According to HSE06, a gold substitutional on gallium (Au<sub>Ga</sub>) in beta-Ga<sub>2</sub>O<sub>3</sub> (C2/m, no. 12) (charge -1, spin 1/2, on the Ga site with 6 O at a mean 2.00 Å, about C1 symmetry, nucleus: Ga with 6 O at 1.94 to 2.10 Å, 3.16 Å from the atom with the most spin) (remark: the isotropic part lacks core polarization) has a gallium-69 contact hyperfine constant of -20.2 MHz and a dipolar hyperfine coupling T(⁶⁹Ga) (A∥ = A<sub>iso</sub> + 2T) of -0.28 MHz.
According to r²SCAN on HSE06 geometries, a defect pair of a boron substitutional on gallium and a magnesium substitutional on gallium (B<sub>Ga</sub>–Mg<sub>Ga</sub>) in hexagonal GaN (charge 0, spin 1/2, about C1 symmetry, nucleus: Ga with 4 N at 1.92 to 1.94 Å, 1.93 Å from the atom with the most spin) (remark: the isotropic part lacks core polarization; in a test radical the isotropic part was over 25% off the all-electron value) has a gallium-69 contact hyperfine constant of -108 MHz and a dipolar hyperfine coupling T(⁶⁹Ga) (A∥ = A<sub>iso</sub> + 2T) of -0.82 MHz.
At the r²SCAN on HSE06 geometries level, a defect pair of a boron substitutional on gallium and an oxygen substitutional on arsenic (B<sub>Ga</sub>–O<sub>As</sub>) in zinc-blende GaAs (charge 0, spin 1/2, about C3v symmetry, nucleus: Ga with 4 As at 2.45 to 2.46 Å, 6.51 Å from the atom with the most spin, mean of 3 alike) (remark: this charge is never the stable one; the isotropic part lacks core polarization; in a test radical the isotropic part was over 25% off the all-electron value) shows a gallium-69 contact hyperfine constant of 24.4 MHz and a dipolar hyperfine coupling T(⁶⁹Ga) (A∥ = A<sub>iso</sub> + 2T) of 0.58 MHz.
At the DD-PBE0 on HSE06 geometries level, a defect pair of a tungsten substitutional on indium and a gallium-site vacancy (W<sub>In</sub>–V<sub>Ga</sub>) in InGaZnO<sub>4</sub> (P2/m, no. 10) (Ga and Zn ordered in rows, charge -1, spin 1/2, on the In site with 6 O at a mean 2.19 Å, about C1 symmetry, nucleus: Ga with 5 O at 1.85 to 2.15 Å, 3.67 Å from the atom with the most spin) (remark: sensitive to the k-mesh; the isotropic part lacks core polarization) shows a gallium-69 contact hyperfine constant of 26.9 MHz and a dipolar hyperfine coupling T(⁶⁹Ga) (A∥ = A<sub>iso</sub> + 2T) of 1.20 MHz.
According to DD-PBE0 on HSE06 geometries, a defect pair of a gallium substitutional on magnesium and a titanium substitutional on magnesium (Ga<sub>Mg</sub>–Ti<sub>Mg</sub>) in periclase (MgO) (charge 0, spin 1/2, about C2v symmetry, nucleus: Ga with 4 O at 2.08 to 2.24 Å, part of the defect, 2.62 Å from the atom with the most spin) (remark: this charge is never the stable one; the isotropic part lacks core polarization) has a gallium-69 contact hyperfine constant of -1725 MHz and a dipolar hyperfine coupling T(⁶⁹Ga) (A∥ = A<sub>iso</sub> + 2T) of 3.40 MHz.